{"formula": "ordered AlP0.5As0.5", "sg": "P-4m2, #115", "xc": "DFT (PBE)", "energy of formation [eV/atom]": -0.6}
{"formula": "Hf2TiC3", "sg": "Immm, #71", "xc": "DFT (PBEsol)", "density of states within about 0.2 eV of the Fermi level [states/eV per atom]": 0.147, "Drude plasma energy (mean over directions) [eV]": 3.483, "resistivity times mean free path, ρλ (mean over directions) [10⁻¹⁶ Ω m²]": 26.61}